[r²SCAN+rVV10] CsBiHg2Br6 (Pc, no. 7): mean atomic volume = 34.2 A^3/atom
[DFT-r2SCAN] cupric ferrite (R3m, no. 160): mean atomic volume = 10.4 A^3/atom
[DFT-r2SCAN] LiMgMnTe3 (Cm, no. 8): mean atomic volume = 31.6 A^3/atom
[DFT-r2SCAN] KBaTa2O6 (P4/mmm, no. 123): mean atomic volume = 13.2 A^3/atom
[DFT-r2SCAN] Nb3Ni7B2 (R-3m, no. 166): mean atomic volume = 11.4 A^3/atom
[DFT-r2SCAN] Y13Co4Ni2 (Immm, no. 71): mean atomic volume = 25.5 A^3/atom
[optB86b-vdW] YBiPo2Se (R3m, no. 160): mean atomic volume = 33.6 A^3/atom
[r²SCAN+rVV10] H3SiAsO6 (P1, no. 1): mean atomic volume = 8.2 A^3/atom
[DFT-r2SCAN] magnesium tin nitride (I41/amd, no. 141): mean atomic volume = 11.2 A^3/atom
[DFT-r2SCAN] LaGdIr6B4 (P6/mmm, no. 191): mean atomic volume = 13.7 A^3/atom
[DFT-PBEsol] TlAuTe (P213, no. 198): mean atomic volume = 29.3 A^3/atom
[r²SCAN+U+rVV10] nickel(III) oxyhydroxide (Cm, no. 8): mean atomic volume = 8.1 A^3/atom